Compound  Symmetry  Case  Method  Result
monoclinic BaGeAs2O8  C2/m  +1.6% biaxial strain in the (001) plane  HSE06+BSE  lowest direct exciton binding energy 0.757 eV; first bright exciton energy EX 4.158 eV; optical reflectance for 589 nm light 9.379 %; refractive index at 589 nm 1.883
tetragonal ZnAc2O4  I4/mmm  +0.5% biaxial strain in the (001) plane  HSE06+BSE  lowest direct exciton binding energy 0.363 eV; n at 589 nm including e–h interaction 2.103
monoclinic C5H8F4N2O  C2/c  +0.75% biaxial strain in the (001) plane  HSE06+BSE  lowest direct exciton binding energy 3.236 eV; n at 589 nm including e–h interaction 1.610
Si2H2Cl4  P21/c  +1.5% uniaxial strain along [001]  HSE06+BSE  lowest direct exciton binding energy 1.732 eV; n at 589 nm including e–h interaction 1.830
monoclinic CH3F  P21/c  -  HSE06+BSE  lowest direct exciton binding energy 3.435 eV; first bright exciton energy EX 7.329 eV; n at 589 nm including e–h interaction 1.438
CS2  P42/mnm  -  G0W0+BSE  lowest direct exciton binding energy 2.278 eV; first bright exciton energy EX 3.643 eV; n at 589 nm including e–h interaction 1.859
C7H9N  C2/c  -  HSE06+BSE  lowest direct exciton binding energy 2.661 eV; first bright exciton energy EX 3.661 eV
hexagonal LiAgC2  P-6m2  -1.5% biaxial strain in the (0001) plane  HSE06+BSE  lowest direct exciton binding energy 0.434 eV; first bright exciton energy EX 2.851 eV; n at 589 nm including e–h interaction 2.496
orthorhombic MgCdH4F8  F222  -  HSE06+BSE  lowest direct exciton binding energy 1.546 eV; first bright exciton energy EX 6.380 eV; n at 589 nm including e–h interaction 1.498
orthorhombic Sr2CaMgCl8  Cmmm  +2% biaxial strain in the (100) plane  HSE06+BSE  lowest direct exciton binding energy 1.047 eV; n at 589 nm including e–h interaction 1.796
cubic Li3BiO4  I-43m  -  G0W0+BSE  lowest direct exciton binding energy 0.764 eV; n at 589 nm including e–h interaction 2.115
trigonal Ca2PbCl6  P-31m  +1.5% biaxial strain in the (0001) plane  HSE06+BSE  lowest direct exciton binding energy 1.028 eV; first bright exciton energy EX 4.023 eV; n at 589 nm including e–h interaction 1.973